orthorhombic HfZr2TiS8 in C222, orthorhombic by MACE-MPA-0+D3(BJ) (machine-learned potential) → volume 21.6 Å³ per atom
(100) monoclinic W2Mo3 surface in C2/m, monoclinic, d_slab = 12.8 Å by GGA-PBE → E_vac − E_F 4.09 eV
cubic nickel disilicide in Fm-3m, cubic by LDA → density of states within about 0.4 eV of the Fermi energy 0.288 states/eV per atom
orthorhombic Zn2CdS3 in Cmc21, orthorhombic by SevenNet-0 (machine-learned potential) → volume 22.0 Å³ per atom
vanadium diselenide, two-dimensional crystal, in-plane strain ε_xx = ε_yy = +1.5% by r²SCAN (remark: not the ground state; doubtful) → E_vac − E_F 5.05 eV
tetragonal germanium disulfide in P42/nmc, tetragonal, two-dimensional crystal, 2-layer slab by HSE06@PBE → electron affinity 3.98 eV
(010) monoclinic InAl2GaAs3Sb surface in Cm, monoclinic, d_slab = 4.2 Å by LDA → electron affinity 3.76 eV
trigonal GaAl2N3 in P3m1, trigonal, Li_i×, 24-atom simulation cell, with respect to the elemental phases by GGA-PBEsol → defect formation enthalpy ΔH_f 2.26 eV
(110) tetragonal SnTiO4 surface in I41md, tetragonal, d_slab = 9.5 Å by SCAN (remark: doubtful: it includes the strain energy of another functional's geometry) → surface energy σ 1.17 J m-2
monoclinic TaWSi4 in C2/m, monoclinic, Zr_Ta, 1 in every 6 substituted by GGA-PBE → lattice constant a 8.697 Å, lattice parameter b 3.262 Å, cell length c 6.546 Å, mean dopant-site bond length (CN = 10) 2.721 Å, lattice volume change on a per-atom basis 1.044 %
Ag6InSn in Pmm2, Hg substituting for In, 1 in 4 by GGA-PBE → lattice constant a 3.060 Å, lattice parameter b 9.608 Å, cell length c 5.368 Å, mean dopant-site bond length (CN = 12) 3.065 Å, lattice volume change on a per-atom basis -0.461 %
Hg2ZnTe3 in Imm2 by Stillinger-Weber (force field) → volume 31.8 Å³ per atom
(100) orthorhombic Ni2GaSb surface in Pmn21, orthorhombic, d_slab = 3.7 Å by GGA-PBE → E_vac − E_F 4.43 eV
L10 NiCu by GGA-PBE (remark: doubtful) → density of states within about 0.2 eV of the Fermi energy 1.215 states/eV per atom
(11-20) wurtzite gallium phosphide surface, d_slab = 7.8 Å by revPBE → ionization energy 5.52 eV [experiment: GaP (F-43m): ionisation energy = 6.01 eV]
tetragonal LaMg4Si3 in P4/mmm, tetragonal, v_Si× (8-fold site), supercell of 32 atoms by GGA-PBEsol → density of states within about 0.4 eV of the Fermi energy 0.333 states/eV per atom
trigonal InGaSe2 in P-3m1, trigonal, two-dimensional crystal, 1L by LDA (remark: doubtful: it includes the strain energy of another functional's geometry) → formation energy per atom -0.44 eV per atom
Sb2Se3 in Pnma, sheet, 2 layers by PBE0@PBE → calculated electronic band gap 1.83 eV [experiment: bulk Sb2Se3 (orthorhombic, Pnma): band gap = 1.2 eV (0 K, approximate)]
trigonal W2S3Te in P3m1, trigonal, v_S× (site 3 of 3), supercell of 24 atoms by PBE+D3(BJ) → average outward breathing displacement of the defect's nearest neighbours -0.036 Å, max. displacement of host atoms 0.038 Å
(010) monoclinic AlBN2 surface in Cm, monoclinic, d_slab = 5.3 Å by optB88-vdW → electron affinity 3.21 eV
monoclinic MgZnCl4 in C2/m, monoclinic by SevenNet-0+D3(BJ) (machine-learned potential) → formation energy per atom -1.65 eV per atom
(001) scheelite-type zirconium germanate surface, d_slab = 10.5 Å by GGA-PBE → ionization energy 7.50 eV
orthorhombic SnPtSe4 in Imma, orthorhombic, Fe_Pt, 1 in every 4 substituted by PW91 → total spin moment m_s of the cell 1.927 Bohr magnetons, highest spin magnetic moment among all atomic sites 1.889 Bohr magnetons
trigonal In2ScAlO4 in P-3m1, trigonal, In_Sc×, supercell of 32 atoms by GGA-PBE → average outward breathing displacement of the defect's nearest neighbours 0.067 Å, max. displacement of host atoms 0.067 Å
triclinic Si3GeO8 in P1, triclinic by r²SCAN+D3(BJ)-ATM → volume 17.2 Å³ per atom
InGaAlAs3 in Imm2, (010) surface, 10.4 Å film by GGA-PBE → mean distance to the closest neighbouring atom 2.513 Å, film thickness measured between the outermost atomic centers 8.993 Å, shortest nearest-neighbor distance 2.441 Å
(110) tetragonal Pb2SnSe2Te surface in I4/mmm, tetragonal, d_slab = 12.2 Å by LDA → calculated E_g^dir 0.197 eV
monoclinic Nb5Te2S2 in C2/m, monoclinic by PET-OMat-S (machine-learned potential) → bulk modulus K 106 GPa
cubic Sr4SeS3 in Pm-3m, cubic by PET-OMat-S+D3(BJ) (machine-learned potential) → bulk modulus K 51 GPa
orthorhombic WMoC in P21212, orthorhombic, P_C (next to 2 Mo and 4 W), 25% P substitution by r²SCAN+SOC (remark: doubtful: the average over energy may be far from the value at the Fermi level itself, and can even change the other way) → density of states within about 0.4 eV of the Fermi energy 0.536 states/eV per atom
(11-20) trigonal GaAlInN3 surface in P3m1, trigonal, d_slab = 7.6 Å by GGA-PBEsol → surface energy σ 1.97 J m-2
NbW2MoSi8 in Cmmm, (010) surface, 4.0 Å film by GGA-PBEsol → E_vac − E_F 4.47 eV